crystal; symmetry; case; theory; remark; axial ⁹¹Zr hyperfine coupling b (A∥ = a + 2b) [MHz]
baddeleyite (ZrO2); -; pair made of an Al atom occupying a Zr lattice site and H at an interstitial site, charge -1, spin 1/2, about C1 symmetry, nucleus: Zr with 7 O at 2.08 to 2.41 Å, with the most spin; DD-PBE0 on HSE06 geometries; "hardly checked against measurements for such a metal; this charge is never the stable one; the orbital term is left out, and may be large; the isotropic part lacks core polarization"; -10.3
ordered Hf0.5Zr0.5O2; #7; pair made of an Y atom occupying a Zr lattice site and H at an interstitial site, polar orthorhombic phase, Hf and Zr in alternate (001) planes, charge -1, spin 1/2, about C1 symmetry, nucleus: Zr with 7 O at 2.04 to 2.31 Å, 3.55 Å from the atom with the most spin; DD-PBE0 on HSE06 geometries; "hardly checked against measurements for such a metal; this charge is never the stable one; the orbital term is left out, and may be large; the isotropic part lacks core polarization"; -0.73